DFT results

Fe2 Ga5 In1 Sc8 (I4/mmm, no. 139) was studied in r2SCAN (remark: doubtful: the cells may be in different spin or electronic states, so their differences needn't come from the stated change), where its energy of mixing from Sc4FeGa3 and Sc4FeIn3 in the P4/mmm structure equals 13.40 meV/atom.